Computed values

When Pb at the Al position (PbAl) in 2H-AlN is calculated with DD-RSH-CAM, the distance from the Pb atom to its nearest neighbour, N (charge +1) is 2.09 Å, the displacement of the Pb atom from the lattice site (charge +1) is 0.01 Å, the distance from the Pb atom to its nearest neighbour, N (charge 0) is 2.20 Å, the displacement of the Pb atom from the lattice site (charge 0) is 0.05 Å, the distance from the Pb atom to its nearest neighbour, N (charge -1) is 2.25 Å and the displacement of the Pb atom from the lattice site (charge -1) is 0.13 Å.